Calculated properties

| crystal | symmetry | case | functional | remark | result |
|---|---|---|---|---|---|
| reaction Cu(CH3CH(CH2)CH3)* → Cu(CH3C(CH2)CH3)* + H* on Al/Cu-terminated θ-CuAl2(101) | - | - | harmonic transition-state theory on optB88-vdW//rev-vdW-DF2 | the same calculation in rev-vdW-DF2 missed its lab check on barriers | log10 of the reverse rate coefficient in s⁻¹ per surface site at 300 °C, for unit coverages of the reacting species 6.0 |
| zinc-blende GaP | F-43m | Re on Ga's site | r2SCAN with HSE06 band edges | spin-orbit coupling matters here, and is left out; less sure for a partly filled d or f shell; a charge may not be stable | (-1/-2) CTL above the VBM 2.25 eV; (-1/-2) CTL below the CBM 0.01 eV |
| clean Si(001)-2×1 | - | band of the Sn-H stretch of SnH bonded to three Si (one mode per cell) at the reacting site after the step AsH3(g) → AsH2* + H* (at the two atoms of one dimer (bare Si and bare Sn)), 2.4 nm² cell | rev-vdW-DF2 | the product may have lower forms | mean bond length ⟨r⟩ of the stretching bonds 1.732 Å |
| Pca2_1 Hf0.5Zr0.5O2:(Gd,Si) with 12.5% Gd and 6.25% Si on the cation sublattice and 3.12% charge-compensating V_O on the O sublattice | - | fully relaxed, single Hf13Zr13Gd4Si2O62 SQS | HSE06 hybrid DFT | not checked against measurements; the polar phase is strongly distorted; a more distorted form of the stress-free polar phase is lower | Hill bulk modulus, B_H 164 GPa; G_H 83 GPa |
| gaseous SbMe2(NHtBu)⁺ | - | doublet, cation of: (tert-butylamido)dimethylantimony | ωB97X-D3(BJ) | - | maximum Hirshfeld spin on an individual methyl ligand 0.11; Hirshfeld spin population of the NHtBu ligand 0.46 |
| A-lanthanum(III) oxide | - | titanium atom occupying a lanthanum lattice site, net magnetization 1 μB (q = +2), 0 μB (q = +1) | DD-r2SCAN | such values missed their lab check | E(q = +2, R_eq of q = +1) − E(q = +2, R_eq of q = +2) 1.06 eV; S_HR in charge state +2, from the geometry of charge state +1 38; accepting-mode phonon energy ħΩ for charge state +2, along the +2/+1 configuration coordinate 23 meV; E(q = +1, R_eq of q = +2) − E(q = +1, R_eq of q = +1) 1.18 eV; S_HR in charge state +1, from the geometry of charge state +2 39; accepting-mode phonon energy ħΩ for charge state +1, along the +2/+1 configuration coordinate 25 meV |
| amorphous In-Ga-Zn oxide (In:Ga:Zn = 2:1:3) | - | O atom (bonded to 2 In and 2 Zn; 3.63 Å from the defect) at an O vacancy holding two H (charge +2; as one H on metal and a hydroxyl; the missing O was bonded to 3 In and 1 Zn; nearest metals In at 2.0 Å, Zn at 2.3 Å, In at 2.4 Å, In at 2.8 Å and Zn at 2.8 Å) | r2SCAN meta-GGA | such values missed their lab check; a learned potential made the glass | ¹⁷O quadrupolar coupling constant C_Q -2.44 MHz; asymmetry η_Q of the quadrupole coupling tensor 0.81 |
| In-Ga-Zn oxide (amorphous, 2:1:2 metal atomic ratio) | - | O atom (bonded to 1 In and 3 Zn at 1.96 to 2.16 Å), defect-free, melt-quenched sample 6 | HSE06 on r2SCAN geometries | such values missed their lab check; a learned potential made the glass | ¹⁷O quadrupolar coupling constant C_Q 3.39 MHz |
| rhombohedral lanthanum aluminum oxide | - | tungsten interstitial, each chemical potential set to the energy per atom of the pure element | HSE06 hybrid DFT | a lower state may be missing; a hybrid suits this metal reservoir poorly; not checked against measurements | formation energy in the +2 charge state with the Fermi level at the valence band maximum 3.97 eV; formation energy in the +1 charge state with the Fermi level at the valence band maximum 7.58 eV; formation energy in the 0 charge state with the Fermi level at the valence band maximum 11.82 eV; formation energy in the -1 charge state with the Fermi level at the valence band maximum 16.50 eV |
| rutile TiO2 with 2 Sc for Ti and 1 W for Ti in 16 formula units | - | lowest arrangement found, stress-free, space group Cm | DD-PBE0 on r2SCAN+rVV10 geometries | not checked against measurements; the rutile cell can't hold a distortion that may lower it | calculated energy gap 3.08 eV |
| reduction of aqueous [TiOCl2(H2O)3] by one electron and one H⁺ to give [TiCl2(OH)(H2O)3] | - | - | r2SCAN-D4/SMD//B3LYP-D4 with 12 explicit outer waters | the method's mean absolute error on like measurements is 0.30 V | standard half-cell reduction potential versus SHE -0.34 V |
| 4H-SiC | P63mc | C on Si's site next to vanadium (V, which isn't a vacancy) on Si's site, 4H polytype, charge +1, on the Si site with 4 C at 1.88 to 1.89 Å and the Si site with 4 C at 1.89 to 1.90 Å | r2SCAN meta-GGA | such values missed their lab check | C 1s binding energy shift relative to defect-free bulk in the initial-state approximation (single atom 1.0 Å from the defect centre) 1.37 eV; C 1s binding energy shift relative to defect-free bulk in the initial-state approximation (single atom 1.5 Å from the defect centre) 4.01 eV; mean initial-state C 1s binding energy shift of 2 atoms at 2.3 Å from the defect centre, relative to the pristine crystal 1.18 eV; mean initial-state C 1s binding energy shift of 2 atoms at 2.5 Å from the defect centre, relative to the pristine crystal 0.73 eV; C 1s binding energy shift relative to defect-free bulk in the initial-state approximation (single atom 3.0 Å from the defect centre) 1.11 eV; C 1s binding energy shift relative to defect-free bulk in the initial-state approximation (single atom 3.3 Å from the defect centre) 0.72 eV |
| CH2C adsorbed on Ir(111) precovered with 3.9 N per nm² | - | 1.03 nm² cell | r2SCAN+rVV10//rev-vdW-DF2 | the same calculation in rev-vdW-DF2 missed its lab check on clean surfaces | formation energy (reference species: CH4(g), H2(g)) 1.85 eV; adsorption energy penalty vs. the clean surface (positive = weaker binding) 0.43 eV |
| reaction Ni(iPr-dad)2* → Ni(CH3CH(CH3)NCHCHNC(CH3)CH3)(iPr-dad)* + H* on Ni/Si-terminated NiSi(111) precovered with 2.6 Si per nm² | - | 1.54 nm² cell, iPr-dad: 1,4-diisopropyl-1,4-diazabutadiene | harmonic transition-state theory on rev-vdW-DF2 | this method missed its lab check on clean surfaces' barriers; DFT didn't follow the whole path; may be too fast, as any rise to the separated fragments isn't counted | 200 °C forward rate constant, log10(k/s⁻¹) 8.6; 300 °C forward rate constant, log10(k/s⁻¹) 9.4; 400 °C forward rate constant, log10(k/s⁻¹) 9.9; base-10 logarithm of the reactive sticking coefficient at 300 °C 0.0 |
| the reaction Ti(N(CH3)2)2Cl2* → Ti(N(CH3)2)Cl2* + N(CH3)2* on Al-terminated Al3Ti(110) precovered with 5.0 C2H5 per nm² | - | 1.4 nm² cell | optB88-vdW//rev-vdW-DF2 | the same calculation in rev-vdW-DF2 missed its lab check on clean surfaces' barriers; the barrier may be too high, as the path starts above the reactants' lowest state; the saddle has no imaginary mode on a rigid slab; the program warned about an electronic state; the layer rearranges into a higher form than its reference, and a lower one may exist | transition-state energy relative to the adsorbed reactant 2.44 eV; TS energy vs. gas-phase reactant 1.70 eV |
| glassy Hf2Si2O5N2 | - | reaction Si-N + H2 → Si-H + H-N of one molecule with one Si-N bond, at one 1.68 Å bond picked as typical, with the attacked Si bonded to 2 O and 2 N, and the leaving N to 2 Si and 1 Hf at angles of 126° and 134° to the bond | PBE0-D3(BJ) on r2SCAN+rVV10 geometries | a learned potential made the glass; the attacked bond doesn't fully break | calculated zone-centre energy gap of the cell at the product geometry 5.36 eV |
| niobium trialuminide | I4/mmm, tetragonal | added Nb atom, on the Al sublattice, displacing the host Al, D0_22 type | LAK + defect scattering theory | not checked against measurements; only the initial slope, as a whole at.% may add far less; less reliable, as a host atom has left its site; may not be converged with the cell's size | average residual resistivity per at.% over crystal directions, dilute limit 406 μΩ cm per at.% |
| the reaction N2H4* → 2 NH2* on Ru(10-15) precovered with 0.6 cymene per nm² | - | 1.69 nm² cell, cymene: p-cymene | r2SCAN+rVV10//rev-vdW-DF2 | not checked against measurements; the search may have missed a lower arrangement of the layer | ΔE of reaction with adsorbates at infinite separation -2.67 eV |
| SiH3SiH2 adsorbed on CsCl-type RuSi(110), Ru/Si termination, Si precoverage 8.2 nm⁻² | - | cell cross-section 0.97 nm^2 | r2SCAN+rVV10//rev-vdW-DF2 | the same calculation in rev-vdW-DF2 missed its lab check on clean surfaces; the surface itself rearranges; an adsorbed state may be short-lived | formation energy (reference species: SiH4(g), H2(g)) -0.95 eV |
| hydroxylated wz-ZnO(0001) (5.6 μ-OH nm⁻²) | - | surface O atom (bonded to H and Zn, and to Si of the adsorbate; donating an H bond to O; 0.6 Å above the adsorbate-free surface's top heavy atom) beside intact adsorbed SiHCl3, θ = 0.92 nm⁻² | HSE06 ΔSCF on r2SCAN+rVV10 geometries | its lab check passed, but had no case like this; the slab has an unscreened polarization field; the slab's own field lowers the top's lines by roughly 0.2 eV against the substrate's; at best metastable, as a reacted form is lower; a bond of the surface opens | O 1s binding energy (referenced to the vacuum level of the adsorbate-free surface, calibrated to one measured line) 535.12 eV; O 1s core-level shift with respect to the substrate line 2.00 eV |
| zircon-type ZrSiO4 | - | phosphorus atom occupying a silicon lattice site, total magnetization (μB): 1 for q = 0, 0 for q = -1, metastable minimum for q = 0 | DD-r2SCAN | one charge is never the lowest (negative U); it has rearranged away from the named sites; a lower electronic state was found; such values missed their lab check | vertical photoionization energy for electron emission from charge state -1 5.25 eV; vertical emission energy for radiative hole capture at charge state -1 2.43 eV |
| H* on Si-terminated tetragonal WSi2(112) with additional Si preadsorbed at a coverage of 12.1 nm⁻² | - | cell cross-section 1.24 nm^2 | rev-vdW-DF2 | the surface itself rearranges | d_min(H–Si), adsorbate H to surface Si 1.50 Å |
| hydrogen interstitial defect in a-In-Sn-O, In/Sn = 5/1 | - | averaged over sites | HSE06 hybrid DFT | a learned potential made the glass; not checked against measurements; leaves out levels buried in the valence band, so may be too shallow; some of its traps are shallow in r2SCAN, and may ionise in a larger cell | occupied Kohn-Sham defect eigenvalue with respect to the CBM at charge -1, OH group beside two trapped electrons -0.70 eV |
| rock-salt magnesium monoxide | - | nickel atom occupying a magnesium lattice site, minimum-energy configuration at every charge state | HSE06 hybrid DFT | not checked against measurements | acceptor ionization energy (0/-1) 5.49 eV; pressure coefficient of ε(0/-1) − E_V 29 meV/GPa; pressure coefficient of the depth of the (0/-1) charge transition level below the conduction band edge 35 meV/GPa |